1. 4H-SiC, Si-site Ga adjacent to Si-site Ga, 4H polytype, charge -1, spin 1/2, on the hexagonal site of Si and the hexagonal site of Si, about Cs symmetry, nucleus: C with 4 Si at 1.87 to 1.89 Å, 2.99 Å from the atom with the most spin, mean of 2 alike: DD-PBE0 on HSE06 geometries A_iso(¹³C) 2.30 MHz, ¹³C anisotropic hyperfine parameter b (A∥ = a + 2b) 3.10 MHz, net spin within the atom's Voronoi cell 0.026 electrons
2. cubic diamond (C), divacancy (V2), charge -1, spin 1/2, about Cs symmetry, nucleus: C with 3 C at 1.50 Å, with the most spin, mean of 2 alike: PBEsol on HSE06 geometries (remark: may be spin-contaminated) A_iso(¹³C) 174 MHz, ¹³C anisotropic hyperfine parameter b (A∥ = a + 2b) 36.7 MHz, net spin within the atom's Voronoi cell 0.355 electrons